[r2SCAN] CoRuSiP (Pmn2₁): net moment = 0.00 μB/atom
[Boltzmann equation in r²SCAN] Ag2AuSn5P6 (I-42m), temperature: 300: lattice thermal conductivity in its worst direction at 300 K by the Boltzmann equation in r2SCAN = 0.50 W/(m K), ratio of the best direction's lattice thermal conductivity to the worst's at 300 K by the Boltzmann equation in r2SCAN = 1.11, mean width of the phonons, as a share of their frequency, at 300 K by the Boltzmann equation in r2SCAN = 5.82 %, share of the lattice thermal conductivity that is tunnelling between modes at 300 K by the Boltzmann equation in r2SCAN = 44.94 %